Computed values

We ran DFT (r2SCAN) on Sr3Te2O9 (P63/mmc) and found that its density is 5.68 g/cm³, its energy above competing phases is 61 meV/atom and its cohesive energy is 4.65 eV/atom.